Calculated properties

PET-OMat-S (machine-learned potential) gives CoInF₆ (R-3) (remark: without LO-TO splitting) a highest-frequency Γ mode without LO–TO splitting of 476 cm-1.
MACE-MPA-0 (machine-learned potential) predicts that Ba2TlNbO6 (C2/m) has a Debye temperature from elastic constants of 295.9 K.
WC gives potassium peroxide (Cmce) (uniaxial strain ε = +1.5% along [100]) a theoretical lowest direct bandgap of 2.525 eV.
HSEsol gives AlFeKH₆ (P312) (in the unit cell of KOsAlH₆) an effective mass of electrons of 1.44 mₑ.
r2SCAN gives Pb₂Si₃O₈ (C2/m) (remark: doubtful: it relaxed to a cell whose proportions differ from the given one's by over 8%) an effective mass of electrons of 1.00 mₑ.
SevenNet-0 (machine-learned potential) gives IrFe₆Hf (P4/mmm) (remark: doubtful: it relaxed to a cell whose proportions differ from the given one's by over 8%) a formation enthalpy of -0.11 eV atom⁻¹.
PBEsol predicts that Mg4Zn4S7Se (P3m1) (remark: without LO-TO splitting) has a highest-frequency Γ mode without LO–TO splitting of 406 cm-1.
r2SCAN+rVV10 predicts that Mo₃S₂Te₄ (P3m1) has a volume of 22.9 Å3/atom.